| compound | space group | case | functional | Eg (r2SCAN+U+V) [eV] |
|---|---|---|---|---|
| CrSeCl | Pmma | element: Cr | r²SCAN+U+V (U and V by linear response) | 0.23 |